| crystal | case | functional | remark | result |
|---|---|---|---|---|
| a Si vacancy near the interface of nitrided SiO2 on the polar faces of 4H-SiC | 0.6 Å into the 4H-SiC from interface 1, the Si face, (0001), of 4H-SiC against nitrided SiO2, at a site bonded to 3 C + 1 N | HSE | one site in one model; a metastable level; a broken-symmetry spin state; this method missed its lab check | vertical (-1 → -2) level relative to the valence band maximum of 4H-SiC 2.42 eV; lattice relaxation energy following the vertical -1 → -2 transition 0.38 eV; vertical (-2 → -1) level relative to the valence band maximum of 4H-SiC 1.67 eV; lattice relaxation energy following the vertical -2 → -1 transition 0.37 eV; configuration-coordinate difference ΔQ between the -1 and -2 charge states 1.4 amu^½ Å |
| interstitial carbon close to the interface of Al2O3 with the (0001) face of 4H-SiC | 0.5 Å deep in amorphous Al2O3, counted from interface 2 (C face (000-1) of 4H-SiC), coordinated by 1 C and 3 Si at charge +2, by 2 Al, 1 C and 1 Si at charge -4 | HSE | one site in one model; a metastable level; includes a wider rearrangement of the stack; its depth differs with its charge; this method missed its lab check; includes rebonding | vertical (+2 → +1) level relative to the valence band maximum of 4H-SiC 2.97 eV; lattice relaxation energy following the vertical +2 → +1 transition 1.84 eV; configuration-coordinate difference ΔQ between the +2 and +1 charge states 2.6 amu^½ Å |